Computed values

r²SCAN run on hexagonal Au2Sr2AsP in #187 finished: density of states at the Fermi level with spin-orbit coupling = 0.04 per eV per atom
r²SCAN run on hexagonal GaLuO3 in #194 finished: electric field gradient V_zz at Lu = 23.6 ×10²¹ V/m², EFG asymmetry (Lu) = 0.00, Lu NQCC (absolute value) = 1992 MHz, position of the highest-frequency peak in the lutetium NQR spectrum = 427 MHz, electric field gradient V_zz at Ga = -9.15 ×10²¹ V/m², EFG asymmetry (Ga) = 0.00